Simulation summary

PBE+D3(BJ) predicts that trigonal AsSe in P-3m1 has a density of 5.820 g/cm³, a mean distance to the nearest neighbour of 2.639 Å, a lattice constant a of 3.780 Å, a lattice constant c of 21.29 Å and a mean distance from the As site to its 6 nearest neighbours of 2.758 Å. In experiments on AsSe (monoclinic, P21/c), the density is 4.811 g/cm³.

GGA-PBEsol gives B20 MnSi a density of states within about 0.2 eV of the Fermi level of 0.673 states/eV per atom, a spin polarisation near the Fermi level of -38.55 % and a largest spin moment on one atom of 0.924 μB. Measurements on MnSi (P213) find an ordered moment of 0.4 μB (cubic B20, for Mn, helimagnetic ordered state).

GFN1-xTB (tight binding) predicts that trigonal TaSi5C6 in P3m1 (-2.4% biaxial strain in the (11-20) plane, other dimensions held) has a density of states within about 0.4 eV of the Fermi level of 0.217 states/eV per atom, an energy relative to the unstrained cell of 20.31 meV/atom and a mean in-plane stress, positive in tension of -12.25 GPa.

r²SCAN gives HfWN in P31m (+1.6% biaxial strain in the (11-20) plane) (remark: doubtful) an energy relative to the unstrained cell of 10.86 meV/atom.

AM05 gives tetragonal perovskite RuSrO3 in I4/mcm (+1.5% biaxial strain in the (110) plane) a density of states within about 0.2 eV of the Fermi level of 0.580 states/eV per atom, a spin polarisation near the Fermi level of -15.28 % and a largest spin moment on one atom of 1.067 μB. As measured, unstrained RuSrO3 (perovskite, Pnma) has an ordered moment of 1.4 μB (for Ru, neutron diffraction).

PBE0@PBE gives ZnPb3O4 in P4mm (on the lattice of ZnSn3O4) a calculated smallest direct gap of 3.617 eV.

GGA-PBEsol gives cubic Ta2Hg2O7 in Fd-3m a mean electron mass of 0.20 m_e.

MACE-MPA-0+D3(BJ) (machine-learned potential) predicts that tetragonal B2AsSb in P-4m2 (+1% biaxial strain in the (001) plane) (remark: without LO-TO splitting) has a top optical phonon of 504 cm-1.